r2SCAN gives YCo3Ti2N4 (P2/m) a formation energy per atom of -0.99 eV atom⁻¹.